- CaAu₂ in Imma: r2SCAN meta-GGA percent change in lattice parameter a per 1% change in volume 0.22, axial strain εb (%) at a volume strain of 1% 0.57, linear strain along c (%) per 1% increase in volume 0.20
- NbNiSi in Pnma: r2SCAN meta-GGA percent change in lattice parameter a per 1% change in volume 0.35, axial strain εb (%) at a volume strain of 1% 0.31, linear strain along c (%) per 1% increase in volume 0.34